Calculated properties

When Ca2Ga5Sn in Cmcm, no. 63 is calculated with r²SCAN, the plasma frequency is 3.26 eV, the rms Fermi velocity is 5.49 ×10⁵ m/s, the resistivity times mean free path is 27.2 ×10⁻¹⁶ Ω m², the lowest plasma frequency is 2.91 eV, the highest plasma frequency is 3.87 eV and the resistivity times mean free path along best axis is 21.0 ×10⁻¹⁶ Ω m².